Compound & Space group & Functional & Result \\
\hline
Ca$_{10}$VO$_{4}$(PO$_{4}$)$_{5}$F$_{2}$ & Pm, #6 & hybrid DFT (HSE06) & theoretical min. direct gap 5.65 eV; theoretical band-gap energy (incl. SOC) 5.63 eV \\
intermetallic Y$_{4}$ScMg$_{5}$ & P4/mmm, #123 & DFT (r2SCAN) & shear modulus 27.3 GPa; elastic modulus (E) 68.3 GPa; Poisson's coefficient ν 0.25; D$_{calc}$ 3.23 g/cm³; bulk modulus (K) 45.7 GPa; universal anisotropy index (5G_V/G$_{R}$ + K$_{V}$/K$_{R}$ − 6) 2.6 \\
C$_{13}$H$_{10}$BrClN$_{2}$PdS & P-1, #2 & r²SCAN+rVV10 & avg. Bader vol. (Cl) 31.4 Å3 \\
intermetallic ScNiGa & C2/m, #12 & DFT (r2SCAN) & number of 3d electrons per scandium atom in filled states 1.8; occupied Sc 3d band center relative to the Fermi level -1.99 eV; number of 3d electrons per nickel atom in filled states 8.8; occupied Ni 3d band center relative to the Fermi level -2.04 eV; number of 4s electrons per gallium atom in filled states 1.2; occupied Ga 4s band center relative to the Fermi level -6.79 eV \\